First-principles data

Ti5Ru6Al in Immm, (001) surface, 19.3 Å film
functional: r2SCAN
work function φ: 4.6 eV

Ta2Se, sheet
functional: mBEEF
work function φ: 3.9 eV

(010)-oriented Y6CSe5 surface in C2/m, slab thickness = 17.8 Å
functional: LDA
work function φ: 3.0 eV

(110)-oriented ZnRhIrSi surface in F-43m, slab thickness = 4.2 Å
functional: HSE06
work function φ: 4.8 eV

(10-10)-oriented CrTiAs surface in P-62m, slab thickness = 5.7 Å
functional: PBEsol
work function φ: 4.2 eV

La3Pt2Cu4, (001) film, about 8 Å thick ({10-11} on the underlying hexagonal axes), with Ni for the outermost Cu
functional: PBEsol
work function φ: 3.0 eV

(10-10)-oriented AlYMg surface in P63/mmc, slab thickness = 13.1 Å
functional: HSE06
work function φ: 3.6 eV

CaScB4 in P6/mmm, (11-20) surface, 7.9 Å film
functional: r2SCAN
work function φ: 3.3 eV